Calculated properties

Formula; Symmetry; Case; Theory; Remark; Result
clean Ru(0001) surface; -; N atom (bonded to C and Ta, and to Ru of the surface) of intact adsorbed Ta(NtBu)(NEt2)3, coverage 0.63 per nm²; RPBE ΔSCF on r²SCAN+rVV10 geometries; its lab check passed, but had no case like this; N 1s binding energy (referenced to the Fermi level, calibrated to one measured line) 396.78 eV
tantalum nitride (Ta2N); P-3m1; free-standing [2-1-10] NW (diameter 1.15 nm), 24 atoms per repeat, as Ta16N8; PBEsol on rescaled r²SCAN geometries; -; "maximum magnetic moment per atomic site 0.21 μ_B; lowest signed atom-resolved magnetic moment (positive along the largest moment) -0.17 μ_B; net magnetic moment per 24-atom cell (sum of atomic moments) 0.14 μ_B"
diffusion of the Si vacancy along the coincidence interface of Si-terminated NiSi2(111) with Ta-terminated WC-type TaN(0001); -; matched at 7:12 surface cells, rotated by 10.9°, TaN strained by -1% and -1%; DFT (r2SCAN); "this method missed its lab check; an idealized interface"; "Em along [-101] 1.33 eV; Em along [1-21] 1.33 eV; lowest activation energy for migration along the boundary minus that in the bulk -0.05 eV; migration barrier in the easiest direction minus the bulk's, plus the segregation energy 0.13 eV"
monoclinic ZrO2; -; Ni on the Zr site (NiZr), charge -2, spin 1, about C1 symmetry, nucleus: Ni with 5 O at 1.98 to 2.27 Å, part of the defect and with the most spin; hybrid DFT (HSE06); "transition-metal guests' couplings missed their lab check; much of the isotropic part may be the PAW potential's error; the orbital term is left out, and may be large"; Fermi contact term for ⁶¹Ni 72.2 MHz
CdTe (space group F-43m) doped with 9.0×10²⁰ cm⁻³ N occupying 6.25% of the Te sublattice; -; periodic array of neutral dopants, at the undoped r2SCAN+rVV10 lattice, no spin-orbit coupling; TASK on r²SCAN geometries; not checked against measurements; rms hole–defect scattering matrix element of the dopant multiplied by supercell volume Ω, for q = 0.68 Å⁻¹ at 0.19 eV from the valence band maximum 25 eV Å³
hexagonal La2O3; -; C on the O site (CO), net spin 1 μB at charge +5 and 0 μB at charge +4, in a metastable form at charge +4; DD-r²SCAN; "one charge is never the lowest (negative U); an unsure charge correction; the host also self-traps holes; such barriers missed their lab check, and real ones can be far lower"; Marcus barrier for valence-band hole capture by the +4 charge state 0.30 eV
Rh-Al compound RhAl; Pm-3m; vacancy-assisted Zn migration, on Rh's site, paired with a vacancy of Rh, rich limits set by the pure elements or spontaneous vacancies, ignoring other compounds; optB86b-vdW on r²SCAN geometries; "the same calculation in r2SCAN missed its lab check; an upper bound; diffusion in real samples may be far faster"; "Ea for diffusion, equilibrium cv, Rh-rich 4.92 eV; Ea for diffusion, equilibrium cv, Al-rich 3.18 eV"
a free-standing (110) film of 4 cation layers cut from rutile (P42/mnm) SnO2; -; 2×1 cell, with 1 × (3 O replaced by 2 N) on each face per 43 Å² cell; one-shot HSE06 on r²SCAN+rVV10 orbitals and geometries; "this method missed its lab check; the k-mesh can miss a band edge"; ionisation potential from the bulk valence band maximum averaged over the two faces 8.66 eV
WBr5* + B* -> WBr4* + BBr* on W (110); -; -; rev-vdW-DF2; this method puts whole depositions too far uphill; reaction energy with each species adsorbed separately -0.36 eV
isolated slab with 6 metal-atom layers built from bulk ferroelectric Pca21 Hf0.5Zr0.5O2 in the (101) orientation; -; polar axis c, Hf and Zr in alternate planes, 1×2 cell, with 1 × (O²⁻ added on the positive face and O²⁻ taken off on the negative face) per 74 Å² cell; r²SCAN+rVV10; not checked against measurements; "interlayer relaxation between cation layers 1 and 2 relative to the bulk (numbered from the positive polar surface) -12.1 %; interlayer relaxation between cation layers 2 and 3 relative to the bulk (numbered from the positive polar surface) 5.0 %; interlayer relaxation between cation layers 3 and 4 relative to the bulk (numbered from the positive polar surface) -2.8 %; interlayer relaxation between cation layers 4 and 5 relative to the bulk (numbered from the positive polar surface) 1.6 %; interlayer relaxation between cation layers 5 and 6 relative to the bulk (numbered from the positive polar surface) -6.7 %"
In2O3 (amorphous); -; "In atom (bonded to 5 O; 2.83 Å from the defect) at interstitial H (charge -1; as a hydroxyl; nearest metals In at 2.5 Å, In at 2.6 Å, In at 2.8 Å, In at 2.9 Å and In at 3.0 Å)"; DFT (r2SCAN); "such values missed their lab check, which had only other elements; a learned potential made the glass; it may ionize in a larger cell; metals trap two of the electrons, and in HSE06 such forms are almost never as stable as charge +1; includes a lasting rearrangement of the glass"; "¹¹⁵In NQCC (C_Q) -270 MHz; quadrupolar asymmetry parameter ηQ 0.28"
stepped Ir(211) with one Ir atom at a depth of 0.7 Å replaced by Sc; -; -; BEEF-vdW on rescaled rev-vdW-DF2 geometries; the same calculation in rev-vdW-DF2 missed its lab check on pure metals; "substitutional formation energy E_form (Sc supplied by solid scandium, Ir removed to solid iridium) -2.90 eV; ΔE_seg (this site minus the equivalent site at 4.6 Å depth) -0.96 eV"